DFT results

| Crystal | Space group | System | Functional | Remark | Highest zone-center phonon [cm⁻¹] |
|---|---|---|---|---|---|
| NiPdAg4 | Pmmm | in the PtPdAg4 lattice | DFT-PBEsol | without LO-TO splitting | 179 |
| Ti2Sn | P6_3/mmc | under biaxial strain of +3% in the (0001) plane | HSE12 | without LO-TO splitting | 308 |
| InAl3As2Sb2 | R3m | under an applied pressure of 1.5 GPa | PET-OMAD-S (machine-learned potential) | without LO-TO splitting | 359 |
| CsH2N | Cm | - | DFT-HSE06 | without LO-TO splitting | 3475 |